Compound  Case  Method  Remark  avg. NN bond length at the C atom [Å]  off-site displacement of the carbon atom [Å]  Mean NN distance dNN of the replaced atom (undoped host) [Å]
InSb (space group F-43m) doped with 4.5×10²⁰ cm⁻³ C occupying 3.12% of the Sb sublattice  neutral dopant in a periodic supercell, lattice parameters fixed at undoped r2SCAN+rVV10 values, -43m site symmetry  r2SCAN  not checked against measurements  2.262  0.00  2.824